r2SCAN meta-GGA gives Cu1 Er1 Ge1 in P63mc, No. 186 an average Bader charge of Er of 1.61 e, an average Bader charge of Cu of -0.48 e and an average Bader charge of Ge of -1.12 e.